Simulation summary

compound	case	functional	remark	result
an As vacancy near the interface of pseudomorphic Al0.25Ga0.75As on GaAs(001)	0.7 Å into the GaAs from interface 1, at a site bonded to 4 Ga	HSE06	one site in one model; the defect moves or rebonds away from this site; not converged with the cell's size; this method missed its lab check	spacing of the (q/q−1) and (q+1/q) charge transition levels, U_eff = ε(q/q−1) − ε(q+1/q), at q = -1 0.62 eV; spacing of the (q/q−1) and (q+1/q) charge transition levels, U_eff = ε(q/q−1) − ε(q+1/q), at q = -2 -0.48 eV
bare Co(0001)	reaction H2O → OH* + H* (dissociative adsorption), 0.84 nm² cell	r²SCAN+rVV10	not checked against measurements	E_ads before reaction (negative = bound) -0.54 eV; reaction energy with the separated reactants as the zero of energy, to the product -1.45 eV